KLiTaNbO6 in R3 was studied in PBEsol (remark: doubtful: the cell and its end members may not have kept one structure), where its energy of mixing ΔE_mix (reference states: KLiTa2O6 and KLiNb2O6, both in space group R3) equals 0.058 meV/atom.